Calculated properties

formula	space group	method	remark	energy of mixing from SiC and SnC in the F-43m structure [meV/atom]
SnSi$_2$C$_3$	#44	HSE06	doubtful: it includes the strain energy of another functional's geometry	56.82